amorphous In-Ga-Zn oxide (In:Ga:Zn = 1:4:1), O atom (bonded to 1 In and 2 Ga; 2.59 Å from the defect) at an O vacancy holding one H (charge -1; as H on metal; the missing O was bonded to 1 In and 2 Ga; nearest metals In at 1.8 Å, Ga at 1.8 Å, Ga at 2.4 Å, Ga at 3.2 Å and Ga at 3.3 Å) | r2SCAN meta-GGA (remark: not checked against measurements; a learned potential made the glass; metals trap two of the electrons, and in HSE06 such forms are almost never as stable as charge +1; without the cell's charged background, about 0.2 eV higher per unit of positive charge; with the core hole its sign may differ) | initial-state O 1s binding-energy shift (relative to its element's mean in the defect-free film): 0.27 eV | initial-state O 1s binding-energy shift (relative to the same atom without the defect): -0.27 eV
Ga-Zn-O in the amorphous phase (Ga:Zn at. ratio 2:1), O atom (neighbours Ga at 1.84 Å (which has 5 O), Ga at 1.86 Å (4 O), Ga at 1.96 Å (3 O); 2.85 Å from the defect) at an O vacancy (charge 0; the missing O was bonded to 3 Ga; nearest metals Ga at 1.5 Å, Ga at 1.9 Å, Ga at 2.2 Å, Ga at 3.1 Å and Zn at 3.4 Å) | r2SCAN meta-GGA (remark: not checked against measurements; a learned potential made the glass; includes a lasting rearrangement of the glass; with the core hole its sign may differ) | initial-state O 1s binding-energy shift (relative to its element's mean in the defect-free film): 0.06 eV | initial-state O 1s binding-energy shift (relative to the same atom without the defect): -0.62 eV
amorphous InGaZnO4 (cooled at 270 K/ps), O atom (bonded to 2 In, 1 Ga and 1 Zn; to 1 In and 3 Zn without the defect; 2.76 Å from the defect) at an O vacancy with one H 3.5 Å away (charge -1; as H on metal; the missing O was bonded to 1 In and 3 Zn; the metals nearest to the vacant site are In at 1.6 Å, In at 1.8 Å, Zn at 2.0 Å, Zn at 3.6 Å and In at 3.9 Å) | r2SCAN meta-GGA (remark: not checked against measurements; a learned potential made the glass; metals trap two of the electrons, and in HSE06 such forms are almost never as stable as charge +1; includes a lasting rearrangement of the glass; without the cell's charged background, about 0.2 eV higher per unit of positive charge; with the core hole its sign may differ) | initial-state O 1s binding-energy shift (relative to its element's mean in the defect-free film): 0.25 eV | initial-state O 1s binding-energy shift (relative to the same atom without the defect): 0.09 eV
Ga-Zn-O in the amorphous phase (Ga:Zn at. ratio 5:1), O atom (neighbours Ga at 1.92 Å (which has 5 O), Ga at 1.96 Å (5 O), Zn at 1.96 Å (4 O), Zn at 2.18 Å (4 O); 2.53 Å from the defect) at interstitial H (charge -1; as H on metal; nearest metals Zn at 1.7 Å, Ga at 1.7 Å, Zn at 2.8 Å, Ga at 3.1 Å and Ga at 3.1 Å) | r2SCAN meta-GGA (remark: not checked against measurements; a learned potential made the glass; usually not the lowest form at this charge; without the cell's charged background, about 0.2 eV higher per unit of positive charge; with the core hole its sign may differ) | initial-state O 1s binding-energy shift (relative to its element's mean in the defect-free film): -0.68 eV | initial-state O 1s binding-energy shift (relative to the same atom without the defect): -0.89 eV
amorphous oxide with a metal composition of In:Ga:Zn = 3:1:1, O atom (bonded to 2 In and 1 Zn; to 2 In and 2 Zn without the defect; 2.99 Å from the defect) at an O vacancy with one H 3.9 Å away (charge -1; as H on metal; the missing O was bonded to 2 In and 1 Zn; the metals nearest to the vacant site are Ga at 1.1 Å, Zn at 1.8 Å, Zn at 2.0 Å, In at 3.3 Å and Zn at 3.4 Å) | r2SCAN meta-GGA (remark: not checked against measurements; a learned potential made the glass; it may ionize in a larger cell; metals trap two of the electrons, and in HSE06 such forms are almost never as stable as charge +1; without the cell's charged background, about 0.2 eV higher per unit of positive charge; with the core hole its sign may differ) | initial-state O 1s binding-energy shift (relative to its element's mean in the defect-free film): -0.01 eV | initial-state O 1s binding-energy shift (relative to the same atom without the defect): 0.10 eV
In-Zn-O in the amorphous phase (In:Zn at. ratio 2:1), O atom (bonded to 3 In and 1 Zn; 2.58 Å from the defect) at an O vacancy holding one H (charge -1; as H on metal; the missing O was bonded to 3 In; nearest metals In at 1.9 Å, In at 2.0 Å, In at 2.7 Å, Zn at 3.0 Å and Zn at 3.1 Å) | r2SCAN meta-GGA (remark: not checked against measurements; a learned potential made the glass; it may ionize in a larger cell; metals trap two of the electrons, and in HSE06 such forms are almost never as stable as charge +1; without the cell's charged background, about 0.2 eV higher per unit of positive charge; with the core hole its sign may differ) | initial-state O 1s binding-energy shift (relative to its element's mean in the defect-free film): 0.53 eV | initial-state O 1s binding-energy shift (relative to the same atom without the defect): -0.07 eV
amorphous oxide with a metal composition of In:Ga:Zn = 3:2:1, O atom (bonded to 2 In and 2 Ga; 3.87 Å from the defect) at interstitial H (charge +1; as a hydroxyl; nearest metals Ga at 2.4 Å, In at 2.5 Å, In at 2.8 Å, In at 2.9 Å and In at 3.0 Å) | r2SCAN meta-GGA (remark: not checked against measurements; a learned potential made the glass; without the cell's charged background, about 0.2 eV higher per unit of positive charge; with the core hole its sign may differ) | initial-state O 1s binding-energy shift (relative to its element's mean in the defect-free film): 0.41 eV | initial-state O 1s binding-energy shift (relative to the same atom without the defect): 0.08 eV
amorphous oxide with a metal composition of In:Ga:Zn = 1:3:2, O atom (bonded to 1 In and 2 Ga; 3.66 Å from the defect) at interstitial H (charge +1; as a hydroxyl; nearest metals Ga at 2.5 Å, Ga at 2.5 Å, Ga at 3.3 Å, Zn at 3.4 Å and Ga at 3.5 Å) | r2SCAN meta-GGA (remark: not checked against measurements; a learned potential made the glass; without the cell's charged background, about 0.2 eV higher per unit of positive charge; with the core hole its sign may differ) | initial-state O 1s binding-energy shift (relative to its element's mean in the defect-free film): 0.13 eV | initial-state O 1s binding-energy shift (relative to the same atom without the defect): 0.06 eV
In-Ga-O in the amorphous phase (In:Ga at. ratio 2:1), O atom (bonded to 3 In and 1 Ga; 2.49 Å from the defect) at an O vacancy with one H 4.3 Å away (charge -1; as H on metal; the missing O was bonded to 2 In and 1 Ga; the metals nearest to the vacant site are In at 1.8 Å, In at 2.0 Å, In at 2.2 Å, In at 2.3 Å and In at 3.8 Å) | r2SCAN meta-GGA (remark: not checked against measurements; a learned potential made the glass; it may ionize in a larger cell; metals trap two of the electrons, and in HSE06 such forms are almost never as stable as charge +1; without the cell's charged background, about 0.2 eV higher per unit of positive charge; with the core hole its sign may differ) | initial-state O 1s binding-energy shift (relative to its element's mean in the defect-free film): -0.20 eV | initial-state O 1s binding-energy shift (relative to the same atom without the defect): -0.37 eV
amorphous Ga-Zn oxide (Ga:Zn = 1:5), O atom (bonded to 1 Ga and 3 Zn; 2.86 Å from the defect) at an O vacancy holding one H (charge +1; as H on metal; the missing O was bonded to 1 Ga and 2 Zn; nearest metals Zn at 1.7 Å, Zn at 1.9 Å, Ga at 2.4 Å, Zn at 2.8 Å and Zn at 2.8 Å) | r2SCAN meta-GGA (remark: not checked against measurements; a learned potential made the glass; without the cell's charged background, about 0.2 eV higher per unit of positive charge; with the core hole its sign may differ) | initial-state O 1s binding-energy shift (relative to its element's mean in the defect-free film): 0.58 eV | initial-state O 1s binding-energy shift (relative to the same atom without the defect): 0.01 eV
In-Zn-O in the amorphous phase (In:Zn at. ratio 1:2), O vacancy (charge 0) | r2SCAN meta-GGA (remark: not checked against measurements; a learned potential made the glass; with the core hole its sign may differ; some sites may ionize in a larger cell; some sites aren't minima in HSE06; some sites include a lasting rearrangement of the glass) | initial-state O 1s binding-energy shift (averaged over the O within 4 Å of the defect, relative to the same atoms without it, mean over 26 sites): 0.03 eV | initial-state O 1s binding-energy shift (averaged over the O within 4 Å of the defect, relative to the same atoms without it, lowest of 26 sites): -0.08 eV | initial-state O 1s binding-energy shift (averaged over the O within 4 Å of the defect, relative to the same atoms without it, highest of 26 sites): 0.16 eV | scatter (1σ) of the initial-state O 1s binding-energy shift (among 26 sites, each averaged over the O within 4 Å of the defect, relative to the same atoms without it): 0.06 eV
amorphous oxide with a metal composition of In:Ga:Zn = 2:1:3, O atom (of a hydroxyl; neighbours Zn at 1.99 Å (which has 4 O), Zn at 2.13 Å (4 O), Zn at 2.16 Å (5 O); H at 0.987 Å; 0.99 Å from the defect) at interstitial H (charge +1; as a hydroxyl; nearest metals Zn at 2.3 Å, Zn at 2.5 Å, Zn at 2.5 Å, Zn at 2.6 Å and Ga at 2.8 Å) | r2SCAN meta-GGA (remark: not checked against measurements; a learned potential made the glass; without the cell's charged background, about 0.2 eV higher per unit of positive charge; with the core hole its sign may differ) | initial-state O 1s binding-energy shift (relative to its element's mean in the defect-free film): 0.89 eV | initial-state O 1s binding-energy shift (relative to the same atom without the defect): 1.15 eV
amorphous oxide with a metal composition of In:Ga:Zn = 5:1:3, O atom (bonded to 3 In and 1 Ga; to 2 In, 1 Ga and 1 Zn without the defect; 2.74 Å from the defect) at interstitial H (charge -1; as a hydroxyl; nearest metals Zn at 2.6 Å, In at 2.6 Å, Ga at 2.6 Å, Zn at 2.6 Å and Ga at 2.7 Å) | r2SCAN meta-GGA (remark: not checked against measurements; a learned potential made the glass; it may ionize in a larger cell; metals trap two of the electrons, and in HSE06 such forms are almost never as stable as charge +1; includes a lasting rearrangement of the glass; without the cell's charged background, about 0.2 eV higher per unit of positive charge; with the core hole its sign may differ) | initial-state O 1s binding-energy shift (relative to its element's mean in the defect-free film): 0.36 eV | initial-state O 1s binding-energy shift (relative to the same atom without the defect): -0.62 eV
Ga-Zn-O in the amorphous phase (Ga:Zn at. ratio 1:1), O atom (bonded to 3 Ga; 3.61 Å from the defect) at interstitial H (charge -1; as H on metal; nearest metals Zn at 1.6 Å, Zn at 2.0 Å, Zn at 3.2 Å, Ga at 3.2 Å and Zn at 3.5 Å) | r2SCAN meta-GGA (remark: not checked against measurements; a learned potential made the glass; usually not the lowest form at this charge; without the cell's charged background, about 0.2 eV higher per unit of positive charge; with the core hole its sign may differ) | initial-state O 1s binding-energy shift (relative to its element's mean in the defect-free film): 0.55 eV | initial-state O 1s binding-energy shift (relative to the same atom without the defect): -0.01 eV
Ga2O3 in the amorphous state, O atom (bonded to 2 Ga; 3.75 Å from the defect) at interstitial H (charge -1; as a hydroxyl; nearest metals Ga at 2.4 Å, Ga at 2.5 Å, Ga at 2.7 Å, Ga at 2.7 Å and Ga at 2.8 Å) | r2SCAN meta-GGA (remark: not checked against measurements; a learned potential made the glass; metals trap two of the electrons; without the cell's charged background, about 0.2 eV higher per unit of positive charge; with the core hole its sign may differ) | initial-state O 1s binding-energy shift (relative to its element's mean in the defect-free film): -1.01 eV | initial-state O 1s binding-energy shift (relative to the same atom without the defect): 0.09 eV
amorphous oxide with a metal composition of In:Ga:Zn = 2:3:1, O atom (bonded to 1 In and 2 Ga; 3.58 Å from the defect) at an O vacancy (charge +2; the missing O was bonded to 3 In; nearest metals In at 2.2 Å, In at 2.4 Å, In at 2.7 Å, Ga at 2.8 Å and Zn at 3.3 Å) | r2SCAN meta-GGA (remark: not checked against measurements; a learned potential made the glass; without the cell's charged background, about 0.2 eV higher per unit of positive charge; with the core hole its sign may differ) | initial-state O 1s binding-energy shift (relative to its element's mean in the defect-free film): -0.67 eV | initial-state O 1s binding-energy shift (relative to the same atom without the defect): -0.23 eV
In-Zn-O in the amorphous phase (In:Zn at. ratio 1:3), O atom (bonded to 1 In and 3 Zn; 3.17 Å from the defect) at an O vacancy holding one H (charge -1; as H on metal; the missing O was bonded to 2 In and 2 Zn; nearest metals Zn at 1.9 Å, In at 1.9 Å, Zn at 2.1 Å, In at 2.4 Å and Zn at 2.7 Å) | r2SCAN meta-GGA (remark: not checked against measurements; a learned potential made the glass; it may ionize in a larger cell; metals trap two of the electrons, and in HSE06 such forms are almost never as stable as charge +1; without the cell's charged background, about 0.2 eV higher per unit of positive charge; with the core hole its sign may differ) | initial-state O 1s binding-energy shift (relative to its element's mean in the defect-free film): -0.02 eV | initial-state O 1s binding-energy shift (relative to the same atom without the defect): -0.17 eV
amorphous In2O3, O atom (bonded to 4 In; 2.81 Å from the defect) at interstitial H (charge -1; as a hydroxyl; nearest metals In at 2.5 Å, In at 2.6 Å, In at 2.8 Å, In at 2.8 Å and In at 3.0 Å) | r2SCAN meta-GGA (remark: not checked against measurements; a learned potential made the glass; it may ionize in a larger cell; metals trap two of the electrons, and in HSE06 such forms are almost never as stable as charge +1; includes a lasting rearrangement of the glass; without the cell's charged background, about 0.2 eV higher per unit of positive charge; with the core hole its sign may differ) | initial-state O 1s binding-energy shift (relative to its element's mean in the defect-free film): 0.14 eV | initial-state O 1s binding-energy shift (relative to the same atom without the defect): -0.33 eV
Ga-Zn-O in the amorphous phase (Ga:Zn at. ratio 1:2), O atom (bonded to 1 Ga and 3 Zn; 3.93 Å from the defect) at an O vacancy with one H 2.8 Å away (charge -1; as H on metal; the missing O was bonded to 3 Ga; the metals nearest to the vacant site are Ga at 1.5 Å, Ga at 1.6 Å, Ga at 2.5 Å, Zn at 3.3 Å and Zn at 3.7 Å) | r2SCAN meta-GGA (remark: not checked against measurements; a learned potential made the glass; metals trap two of the electrons, and in HSE06 such forms are almost never as stable as charge +1; without the cell's charged background, about 0.2 eV higher per unit of positive charge; with the core hole its sign may differ) | initial-state O 1s binding-energy shift (relative to its element's mean in the defect-free film): -0.17 eV | initial-state O 1s binding-energy shift (relative to the same atom without the defect): -0.33 eV
amorphous oxide with a metal composition of In:Ga:Zn = 2:1:1, O atom (bonded to 4 In; 3.72 Å from the defect) at interstitial H (charge +1; as a hydroxyl; nearest metals Zn at 2.5 Å, In at 2.5 Å, Ga at 2.7 Å, In at 2.7 Å and In at 2.9 Å) | r2SCAN meta-GGA (remark: not checked against measurements; a learned potential made the glass; includes a lasting rearrangement of the glass; without the cell's charged background, about 0.2 eV higher per unit of positive charge; with the core hole its sign may differ) | initial-state O 1s binding-energy shift (relative to its element's mean in the defect-free film): -0.13 eV | initial-state O 1s binding-energy shift (relative to the same atom without the defect): 0.05 eV
In-Ga-O in the amorphous phase (In:Ga at. ratio 1:1), O atom (bonded to 3 In and 1 Ga; 2.80 Å from the defect) at an O vacancy (charge 0; the missing O was bonded to 2 In and 2 Ga; nearest metals Ga at 1.3 Å, In at 1.9 Å, In at 2.2 Å, Ga at 2.6 Å and Ga at 3.6 Å) | r2SCAN meta-GGA (remark: not checked against measurements; a learned potential made the glass; with the core hole its sign may differ) | initial-state O 1s binding-energy shift (relative to its element's mean in the defect-free film): -0.38 eV | initial-state O 1s binding-energy shift (relative to the same atom without the defect): 0.08 eV
amorphous oxide with a metal composition of In:Ga:Zn = 4:1:1, O atom (bonded to 4 In; 3.96 Å from the defect) at an O vacancy with one H 3.7 Å away (charge -1; as H on metal; the missing O was bonded to 4 In; the metals nearest to the vacant site are Ga at 1.7 Å, In at 1.7 Å, In at 1.8 Å, In at 3.2 Å and Zn at 3.6 Å) | r2SCAN meta-GGA (remark: not checked against measurements; a learned potential made the glass; it may ionize in a larger cell; metals trap two of the electrons, and in HSE06 such forms are almost never as stable as charge +1; without the cell's charged background, about 0.2 eV higher per unit of positive charge; with the core hole its sign may differ) | initial-state O 1s binding-energy shift (relative to its element's mean in the defect-free film): -0.01 eV | initial-state O 1s binding-energy shift (relative to the same atom without the defect): 0.08 eV
amorphous oxide with a metal composition of In:Ga:Zn = 1:2:1, O atom (bonded to 3 Ga; 3.45 Å from the defect) at interstitial H (charge +1; as a hydroxyl; nearest metals Ga at 2.5 Å, In at 2.7 Å, In at 3.0 Å, Zn at 3.0 Å and Ga at 3.1 Å) | r2SCAN meta-GGA (remark: not checked against measurements; a learned potential made the glass; without the cell's charged background, about 0.2 eV higher per unit of positive charge; with the core hole its sign may differ) | initial-state O 1s binding-energy shift (relative to its element's mean in the defect-free film): 0.22 eV | initial-state O 1s binding-energy shift (relative to the same atom without the defect): 0.19 eV
amorphous In-Ga oxide (In:Ga = 1:2), O atom (bonded to 1 In and 2 Ga; 3.34 Å from the defect) at an O vacancy (charge 0; the missing O was bonded to 1 In and 3 Ga; nearest metals Ga at 1.6 Å, Ga at 1.7 Å, Ga at 2.3 Å, In at 2.7 Å and Ga at 3.2 Å) | r2SCAN meta-GGA (remark: not checked against measurements; a learned potential made the glass; with the core hole its sign may differ) | initial-state O 1s binding-energy shift (relative to its element's mean in the defect-free film): 0.21 eV | initial-state O 1s binding-energy shift (relative to the same atom without the defect): 0.12 eV
In-Zn-O in the amorphous phase (In:Zn at. ratio 5:1), O atom (bonded to 4 In; 2.61 Å from the defect) at interstitial H (charge +1; as a hydroxyl; nearest metals Zn at 2.4 Å, In at 2.6 Å, Zn at 2.7 Å, In at 2.7 Å and In at 2.8 Å) | r2SCAN meta-GGA (remark: not checked against measurements; a learned potential made the glass; without the cell's charged background, about 0.2 eV higher per unit of positive charge; with the core hole its sign may differ) | initial-state O 1s binding-energy shift (relative to its element's mean in the defect-free film): 0.22 eV | initial-state O 1s binding-energy shift (relative to the same atom without the defect): 0.06 eV
In-Ga-O in the amorphous phase (In:Ga at. ratio 1:5), O atom (bonded to 1 In and 2 Ga; 2.62 Å from the defect) at interstitial H (charge -1; as H on metal; nearest metals Ga at 1.6 Å, Ga at 2.9 Å, In at 3.4 Å, In at 3.4 Å and Ga at 3.5 Å) | r2SCAN meta-GGA (remark: not checked against measurements; a learned potential made the glass; usually not the lowest form at this charge; without the cell's charged background, about 0.2 eV higher per unit of positive charge; with the core hole its sign may differ) | initial-state O 1s binding-energy shift (relative to its element's mean in the defect-free film): 0.20 eV | initial-state O 1s binding-energy shift (relative to the same atom without the defect): -0.01 eV
In-Zn-O in the amorphous phase (In:Zn at. ratio 1:5), O atom (bonded to 1 In and 3 Zn; 3.98 Å from the defect) at interstitial H (charge -1; as H on metal; nearest metals In at 1.8 Å, Zn at 1.8 Å, Zn at 2.8 Å, Zn at 2.9 Å and Zn at 3.0 Å) | r2SCAN meta-GGA (remark: not checked against measurements; a learned potential made the glass; usually not the lowest form at this charge; without the cell's charged background, about 0.2 eV higher per unit of positive charge; with the core hole its sign may differ) | initial-state O 1s binding-energy shift (relative to its element's mean in the defect-free film): -0.07 eV | initial-state O 1s binding-energy shift (relative to the same atom without the defect): -0.16 eV
amorphous oxide with a metal composition of In:Ga:Zn = 1:1:2, O atom (bonded to 1 Ga and 3 Zn; 2.54 Å from the defect) at an O vacancy with one H 3.4 Å away (charge -1; as H on metal; the missing O was bonded to 1 Ga and 3 Zn; the metals nearest to the vacant site are Zn at 1.5 Å, Ga at 1.6 Å, Zn at 2.8 Å, Zn at 3.3 Å and Zn at 3.4 Å) | r2SCAN meta-GGA (remark: not checked against measurements; a learned potential made the glass; metals trap two of the electrons, and in HSE06 such forms are almost never as stable as charge +1; without the cell's charged background, about 0.2 eV higher per unit of positive charge; with the core hole its sign may differ) | initial-state O 1s binding-energy shift (relative to its element's mean in the defect-free film): 0.39 eV | initial-state O 1s binding-energy shift (relative to the same atom without the defect): 0.25 eV